formula, symmetry, case, functional, remark, result
trigonal WVS3Se, P3m1, -, hybrid DFT (HSE06), -, largest local spin magnetic moment μ_spin 1.098 μB
GeBi3SbS7, P3m1, -, HSE06@PBE, -, computed band-gap energy 0.97 eV
trigonal LiAg2, P-3m1, -, PBEsol+D3(BJ), -, density of electronic states g(E) within roughly 0.2 eV on either side of the Fermi level 0.278 states/eV per atom; average electron speed at the Fermi level 11.24 10⁵ m/s
MnIr3, Cmcm, "+2% biaxial strain in the (001) plane, other dimensions held", DFT (PBEsol), -, computed band-gap energy 0.00 eV
HfSeTe, -, "2D slab, biaxial in-plane strain ε = +3.6%", hybrid DFT (HSE06), -, computed band-gap energy 0.71 eV
fcc nickel monohydride, -, -, DFT (PBE), doubtful, density of electronic states g(E) within roughly 0.2 eV on either side of the Fermi level 0.419 states/eV per atom
trigonal In2GaSb3, P3m1, -, DFT (PBEsol), -, atomic volume 32.6 Å³ per atom
trigonal GaAl2P3, P3m1, "-1.5% (11-20) biaxial strain, out-of-plane dimension fixed", PET-OMAD-S (machine-learned potential), -, strain energy per atom 5.735 meV per atom; avg. in-plane stress (+ = tension) -3.109 GPa
alpha-ditantalum carbide, -, ε_biax = +2.4% in the (0001) plane, DFT (PBEsol), without LO-TO splitting, ω_max(Γ) 632 cm⁻¹
tetragonal Ca2Cu3O4Cl2, I4/mmm, -, SevenNet-0 (machine-learned potential), -, B_0 65 GPa
cubic NaSrIn3P4, P-43m, ε_biax = +3% in the (001) plane, DFT (r2SCAN), -, atomic volume 28.5 Å³ per atom
tetragonal BaFe2ZrO6, P4/mmm, -, HSEsol, -, largest local spin magnetic moment μ_spin 4.234 μB
orthorhombic PbFeCO4, Cmce, -, PBE+U, -, largest local spin magnetic moment μ_spin 3.750 μB
tetragonal CrN (chromium(III) nitride), I4/mmm, -0.8% [110] uniaxial strain, SevenNet-l3i5 (machine-learned potential), -, strain energy per atom 0.044 meV per atom; uniaxial tensile stress (negative in compression) -0.234 GPa
Cd6S3SeTe2, P3m1, -, PW91, -, E_form -0.55 eV/atom
tetragonal K2WF4Cl2, P4/mmm, -, DFT (LDA), -, atomic volume 18.4 Å³ per atom